First-principles data

compound  space group  case  functional  remark  ¹⁷O principal hyperfine coupling constant (smallest in magnitude) [MHz]  intermediate-magnitude principal value of the ¹⁷O hyperfine tensor [MHz]  principal component of A(¹⁷O) with the largest absolute value [MHz]  core spin-polarisation contribution to A_iso(¹⁷O) [MHz]
m-hafnium(IV) oxide  -  boron in an interstitial position, charge +2, spin 1/2, about C1 symmetry, nucleus: O with 1 B at 1.44 Å and 3 Hf at 2.15 to 2.26 Å, 1.44 Å from the atom with the most spin  hybrid DFT (HSE06)  this charge is never the stable one  -23.4  -23.7  -56.0  7.66
monoclinic ordered Hf₀.₅Zr₀.₅O₂  Pc, no. 7  hafnium-site lanthanum, polar orthorhombic phase, Hf and Zr in alternate (001) planes, charge +1, spin 1, about C1 symmetry, nucleus: O with 1 O at 2.08 Å, 2 Hf at 2.20 to 2.26 Å and 2 Zr at 2.21 to 2.32 Å, 6.37 Å from the atom with the most spin  hybrid DFT (HSE06)  a lower, rearranged state exists; the defect's images may have set the spin's place  -2.58  -2.75  -98.8  27.4
alpha-quartz silicon(IV) oxide  -  silicon-site magnesium, charge -1, spin 1/2, about C1 symmetry, nucleus: O with 1 Si at 1.65 Å and 1 Mg at 2.01 Å, with the most spin  hybrid DFT (HSE06)  HSE06, which gave the structure, may spread the hole too far  71.1  72.1  -269  94.7
Si2N2O  Cmc21  Al on Si's site, charge 0, spin 1/2, about C1 symmetry, nucleus: O with 2 Si at 1.61 to 1.64 Å, 2.64 Å from the atom with the most spin  hybrid DFT (HSE06)  -  -7.12  -7.14  -21.3  3.54
monoclinic indium gallium zinc oxide (InGaZnO₄)  P2/m, no. 10  missing indium atom next to zinc-site aluminum, Ga and Zn ordered in rows, charge -1, spin 1/2, on the In site with 6 O at a mean 2.19 Å, about Cs symmetry, nucleus: O with 1 Zn at 2.02 Å and 2 In at 2.22 to 2.23 Å, with the most spin  hybrid DFT (HSE06)  -  81.9  82.9  -317  115
alpha-Al2O3  R-3c  In on Al's site, charge +1, spin 1/2, about C1 symmetry, nucleus: O with 3 Al at 1.88 to 1.97 Å and 1 In at 2.16 Å, 2.71 Å from the atom with the most spin  hybrid DFT (HSE06)  -  2.67  2.83  -9.51  3.24
wurtzite ZnO  P63mc  interstitial O, charge +1, spin 1/2, about C1 symmetry, nucleus: O with 4 Zn at 1.92 to 1.99 Å, 2.82 Å from the atom with the most spin, mean of 2 alike  hybrid DFT (HSE06)  -  -2.12  -2.16  -14.8  3.45
HfSiO4  I41/amd  B on Si's site, charge +1, spin 1, about C2v symmetry, nucleus: O with 1 Si at 1.63 Å and 2 Hf at 2.07 to 2.39 Å, 2.82 Å from the atom with the most spin, mean of 2 alike  hybrid DFT (HSE06)  a lower, rearranged state exists  -0.17  -2.78  -8.65  2.77